Computed values

Q: What does PBEsol on HSE06 geometries give for Al on Zr's site next to C on O's site in monoclinic ZrO2 (P21/c) (charge 0, spin 1/2, on the O site with 3 Zr at a mean 2.09 Å, about C1 symmetry, nucleus: Zr with 7 O at 2.03 to 2.34 Å, 3.31 Å from the atom with the most spin) (remark: this charge is never the stable one; the isotropic part is numerically unsure by about 3 MHz; the isotropic part lacks core polarization)?
A: The a_iso(⁹¹Zr) is -8.64 MHz.

Task: estimate the r²SCAN on HSE06 geometries result for a complex of fluorine incorporated on the oxygen sublattice and yttrium incorporated on the zirconium sublattice in HZO (#7) (polar orthorhombic phase, Hf and Zr in alternate (001) planes, charge -1, spin 1/2, on the O site with 1 Hf and 2 Zr at a mean 2.11 Å, about C1 symmetry, nucleus: Zr with 7 O at 2.07 to 2.22 Å, 3.33 Å from the atom with the most spin) (remark: hardly checked against measurements for such a metal; this charge is never the stable one; much of the isotropic part may be the PAW potential's error; the isotropic part is numerically unsure by about 3 MHz; the orbital term is left out, and may be large; the isotropic part lacks core polarization; in a test radical the isotropic part was over 25% off the all-electron value).
Answer: a_iso(⁹¹Zr) 20.6 MHz

Q: What does r²SCAN on HSE06 geometries give for a complex of the hydrogen interstitial and the hydrogen interstitial in zirconium orthosilicate (#141) (charge -1, spin 1/2, about C1 symmetry, nucleus: Zr with 8 O at 2.19 to 2.33 Å and 1 H at 2.31 Å, with the most spin) (remark: hardly checked against measurements for such a metal; this charge is never the stable one; much of the isotropic part may be the PAW potential's error; the isotropic part is numerically unsure by about 3 MHz; the orbital term is left out, and may be large; the isotropic part lacks core polarization; in a test radical the isotropic part was over 25% off the all-electron value)?
A: The a_iso(⁹¹Zr) is 110 MHz.